{"compound": "ScPt2Si", "space_group": "Cmcm", "system": "(130) surface", "method": "r²SCAN+rVV10", "surface energy [J/m²]": 1.87}
{"compound": "ZnAl₂GeN₄", "space_group": "I4̄2m", "system": "(103)-oriented surface", "method": "r2SCAN", "surface energy [J/m²]": 2.66}
{"compound": "LuWN₂ (lutetium tungsten nitride)", "space_group": "P1̄", "system": "(010)-oriented surface", "method": "r²SCAN+rVV10", "surface energy [J/m²]": 2.24}
{"compound": "calcite-type cadmium carbonate", "system": "(101̄4)-oriented surface", "method": "r²SCAN+rVV10", "surface energy [J/m²]": 0.64}
{"compound": "intermetallic Mn₃Au₁₁", "space_group": "C2/m", "system": "(201)-oriented surface", "method": "r2SCAN", "surface energy [J/m²]": 1.22}
{"compound": "Ba₃RhO₅ (barium rhodium oxide)", "space_group": "Immm", "system": "(012)-oriented surface", "method": "r2SCAN", "surface energy [J/m²]": 0.85}
{"compound": "Mg2HgCdSe4", "space_group": "I-42m", "system": "(110) surface", "method": "r2SCAN", "surface energy [J/m²]": 0.40}
{"compound": "HfVSi (hafnium vanadium silicide)", "space_group": "P4/nmm", "system": "(112)-oriented surface", "method": "r2SCAN", "surface energy [J/m²]": 2.56}
{"compound": "Zn₂Ti₅N₃ (zinc titanium nitride)", "space_group": "R3̄m", "system": "(011̄8)-oriented surface", "method": "r2SCAN", "surface energy [J/m²]": 1.96}
{"compound": "intermetallic Ta₆Nb₅", "space_group": "C2/m", "system": "(112)-oriented surface", "method": "r²SCAN+rVV10", "surface energy [J/m²]": 2.71}
{"compound": "Nb4AlC3", "space_group": "P63/mmc", "system": "(10-11) surface", "method": "r2SCAN", "surface energy [J/m²]": 2.37}
{"compound": "V₄SiN₃", "space_group": "Cmcm", "system": "(011)-oriented surface", "method": "r2SCAN", "surface energy [J/m²]": 1.54}